Calculated properties

HISS gives CrRu5Si4 (space group P4/mmm) (remark: not the ground state) a net magnetization of 0.27 Bohr magnetons per atom.
DFT (r2SCAN) gives a Hg$_{Au}$ center in a sheet of SnAu$_2$F$_8$ (substituted fraction x = 1/6) an electron affinity of 7.82 eV.
DFT (r2SCAN) predicts that Mo substituting for V in VSiSb (space group P4/nmm) (1 in 8) has an energy of substitution of 0.30 eV.
DFT (r2SCAN) predicts that the (11-20) surface of PtAuAg2 (space group P-6m2) (8.4 Å film) has an average distance from each atom to its closest neighbor of 2.737 Å, a geometric slab thickness excluding atomic radii of 7.220 Å and a min. internuclear distance of 2.587 Å.
hybrid DFT (HSE06) gives Cd$_8$Te$_3$Se$_4$S (space group Cm, No. 8) an average distance d$_{avg}$ from S to the 4 nearest atoms of 2.609 Å and an average distance d$_{avg}$ from Te to the 4 nearest atoms of 2.811 Å.
PET-OMat-S (machine-learned potential) gives a (100) slab of Mn$_2$Fe$_5$Co (space group I4mm, No. 107) (3.9 Å thin film) a γ$_{surf}$ of 2.51 J/m^2.
r2SCAN+rVV10+SOC predicts that Pb substituting for Ga in Ti4GaGeN2 (space group P-6m2) (1 in 4) (remark: doubtful) has an energy of substitution of 1.21 eV.
DFT (r2SCAN) gives a neutral O interstitial in BaPtN (space group P42/mmc) (24-atom cell) a near-Fermi-level density of states (DOS, window half-width ≈ 0.4 eV) of 0.319 states/eV per atom.
vdW-DF2 predicts that a (100) slab of Ta$_4$FeCo (space group I422, No. 97) (9.0 Å thin film) has an E$_{vac}$ − E$_F$ of 4.03 eV.
hybrid DFT (HSE06) predicts that Co substituting for Ni in Ti3NiS6 (space group P-31c) (1 in 4) has an energy of substitution of 0.36 eV.
MACE-MPA-0 (machine-learned potential) predicts that a (110) slab of FeN$_4$ (space group P-1, No. 2) (3.6 Å thin film) has a γ$_{surf}$ of -1.23 J/m^2.
MACE-MPA-0 (machine-learned potential) predicts that a Cl$_{O}$ center in CaOF (space group C2/m, No. 12) (substituted fraction x = 1/8) has an energy of substitution of 1.75 eV.